At the PBE0-D3(BJ)//ωB97X-D3(BJ) level, the gas-phase ligand exchange RhF6 + Al(C2H5)3 → Rh(C2H5)F5 + Al(C2H5)2F (remark: not checked against measurements; a species has a lower, rearranged form; a species is a high-lying quartet, not what would really form) shows an enthalpy change of the reaction at 298 K of -311.4 kJ/mol.
At the r²SCAN+rVV10 level, the reaction Al(C2H5)2* + F* → Al vacancy + AlF(C2H5)2(g) at a top Al atom (originally bonded to 5 F) on α-AlF3 (11-20) surface (surface unit cell of 1.39 nm²) (remark: not checked against measurements; a state may be metastable) shows a desorption energy of the etching product of 2.93 eV.
According to RPBE-D3//r²SCAN+rVV10, F2 on GaN(0001) with the top Ga atoms 75% NH2- and 25% NH3-covered (coverage 0.95 per nm², reacted: split into F (unbound) and F (on Ga), 1 F-F bond opened) (remark: not checked against measurements; the slab has an unscreened polarization field; other products may be lower) has an E_ads for reactive adsorption from the gas phase (negative if exothermic) of -4.90 eV.
According to r²SCAN on HSE06 geometries, Ca on Y's site next to F on O's site in cubic Y2O3 [Ia-3] (charge +1, spin 1/2, on the Y site with 6 O at a mean 2.28 Å, about C1 symmetry, nucleus: Y with 6 O at 2.22 to 2.31 Å, 2.31 Å from the atom with the most spin) (remark: the isotropic part lacks core polarization) has a ⁸⁹Y isotropic hyperfine coupling constant of 7.12 MHz and an Y-89 axial HFCC b (A∥ = a_iso + 2b) of -0.34 MHz.
According to rev-vdW-DF2//r²SCAN+rVV10, the reaction O(surface) + 2 HCl(g) → 2 Cl(surface) + H2O(g) on tetragonal SrTiO3(001) with TiO2 termination, initially bare, after exchange of 7.4 O/nm², each for 2 Cl (surface unit cell of 1.21 nm²) (remark: not checked against measurements; a rebuilt layer, which a real surface needn't reach) has an avg. reaction energy, zero to current coverage of -1.09 eV and a ΔEr averaged over the coverage interval starting at 5.0 nm⁻² and ending at this coverage of -0.51 eV.
According to harmonic transition-state theory on r²SCAN+rVV10//rev-vdW-DF2, CH3CH(CH3)OH* → CH3CH(CH2)OH* + H* on Mo(110) precovered with 5.3 Br/nm² (1.12 nm² surface supercell) (remark: the same calculation in rev-vdW-DF2 missed its lab check on clean surfaces' barriers; the layer rearranges into a higher form than its reference, and a lower one may exist; may be too fast, as any rise to the separated fragments isn't counted) has a log₁₀ of the forward rate constant kf (s⁻¹) at 200 °C of 4.3, a log₁₀ of the forward rate constant kf (s⁻¹) at 300 °C of 5.8 and a log₁₀ of the forward rate constant kf (s⁻¹) at 400 °C of 6.8.
At the rev-vdW-DF2 level, the reaction 1/2 [Cu(Me-amd)]2(g) → Cu(s) + 1/2 HMe-amd(g) + 1/2 CH3CHNCH3(g) + 1/2 HCN(g) (HMe-amd: N,N'-dimethylacetamidine, Me-amd: N,N'-dimethylacetamidinate) (remark: this method missed its lab check, putting depositions too far uphill) shows a reaction energy without zero-point or thermal corrections of 0.37 eV, a ΔG_rxn (200 °C, each gas at 1 bar) of -0.55 eV, a ΔG_rxn (300 °C, each gas at 1 bar) of -0.72 eV and a ΔG_rxn (400 °C, each gas at 1 bar) of -0.90 eV.
At the r²SCAN with semicore states level, an O atom (bonded to 4 Zn at 1.90 to 2.05 Å) in amorphous In-Zn oxide (In:Zn = 1:3) (defect-free, quenched sample 7) (remark: such values missed their lab check; a learned potential made the glass) shows a ¹⁷O quadrupolar coupling constant C_Q of 1.60 MHz.
At the r²SCAN level, a potassium-on-cobalt substitution in CoSi2 [Fm-3m, No. 225] shows a net Bader charge of potassium of 0.55 e, a μ(K) of 0 μ_B, an Ω_rel of 28.1 Å³ and a shortest K-Si interatomic distance of 2.80 Å.
At the binary-encounter-Bethe (BEB) theory on G0W0 levels//ωB97X-D3(BJ) level, gaseous B(OMe)2 (name: dimethoxoboron) (remark: not checked against measurements) shows a total electron-impact ionization cross section Q_ion(10 eV) of 0.203 Å², a total electron-impact ionization cross section Q_ion(12 eV) of 0.462 Å², a total electron-impact ionization cross section Q_ion(15 eV) of 1.32 Å², a total electron-impact ionization cross section Q_ion(20 eV) of 3.47 Å², a total electron-impact ionization cross section Q_ion(30 eV) of 7.02 Å² and a total electron-impact ionization cross section Q_ion(50 eV) of 10.2 Å².
According to r²SCAN+rVV10, an unsupported 8-cation-layer Hf0.5Zr0.5O2 (100) slab cleaved from the tetragonal P42/nmc phase (hkl for a 3.6 × 3.6 × 5.2 Å cell, Hf/Zr planes alternating, +3 O (peroxide) per face per 37 Å²) (remark: not checked against measurements; it may have no barrier to the lower form; only metastable) has an effective coordination number (ECN) in cation layer 7, counting from the face with higher E_vac of 6.7 and an effective coordination number (ECN) in cation layer 8, counting from the face with higher E_vac of 7.0.
According to GGA-PBEsol, diffusion of the pair of substitutional As and a vacancy on Si sites along the Σ3 (111)[1-10] symmetric tilt grain boundary in diamond-cubic Si (q = 0) (remark: not checked against measurements) has an energy change on moving the defect from bulk silicon to its segregation site (negative if trapped) of -0.14 eV.
According to ωB97M-V/SMD//B3LYP-D4 with 12 explicit outer waters, aqueous [Ge(C6H5O3)(OH)4]⁻ (octahedral, singlet, ligand bound by 1 carbonyl O and 1 phenolic O; ligand, in any protonation state: maltolate) has a sum of IAO charges on the outer-shell water molecules of -0.54 e.
According to r²SCAN+rVV10 on r²SCAN geometries, zinc interstitial in amorphous Si2N2O (Fermi energy at midgap) (remark: not checked against measurements; a learned potential made the glass; no lower charge was tried; the guest binds to a flaw of the glass in some cells) has a minimum-energy charge state q of 0.00 e.
According to r²SCAN, an O atom (bonded to 1 In and 3 Zn; 3.11 Å from the defect) at an O vacancy (charge +2; the missing O was bonded to 2 In and 2 Zn; nearest metals In at 2.1 Å, Zn at 2.2 Å, In at 2.6 Å, Zn at 2.8 Å and In at 3.4 Å) in a-InGaZnO (In:Ga:Zn = 5:1:3) (remark: not checked against measurements; a learned potential made the glass; without the cell's charged background, about 0.2 eV higher per unit of positive charge; with the core hole its sign may differ) has an initial-state contribution to the O 1s binding energy shift from the average over O atoms in the defect-free film of 0.43 eV and an initial-state oxygen 1s core-electron binding energy minus that of the same atom without the defect of 0.59 eV.
At the r²SCAN+rVV10 level, polar orthorhombic (Pca21) Hf0.5Zr0.5O2 with Al on 6.25% of the cation sites and Cl on 3.12% of the anion sites (stress-free, one quasi-random Hf15Zr15Al2O62Cl2 cell) (remark: not checked against measurements) shows a theoretical VBM–CBM gap (counting any defect levels) of 4.44 eV.